We ran DFT (r2SCAN) on TaPdZn2 (space group P4/mmm) and found that its electrons per atom (filled shells, Ta 5d) is 4.5, its band centre from the Fermi level (filled shells, Ta 5d) is -2.06 eV, its electrons per atom (filled shells, Pd 4d) is 9.5, its band centre from the Fermi level (filled shells, Pd 4d) is -3.15 eV, its electrons per atom (filled shells, Zn 3d) is 9.9 and its band centre from the Fermi level (filled shells, Zn 3d) is -7.31 eV.
When stannite SnMnCu₂Se₄ is calculated with DFT (r2SCAN), the electrons per atom (filled shells, Cu 3d) is 9.8, the band centre from the valence band top (filled shells, Cu 3d) is -1.86 eV, the electrons per atom (filled shells, Mn 3d) is 5.3, the band centre from the valence band top (filled shells, Mn 3d) is -3.38 eV, the electrons per atom (filled shells, Sn 5s) is 1.3 and the band centre from the valence band top (filled shells, Sn 5s) is -8.50 eV.